Q: What does B3LYP give for CaCu$_{7}$P$_{8}$N$_{16}$ (I$\bar{4}$)?
A: The computed band gap E$_{g}$ is 0.00 eV.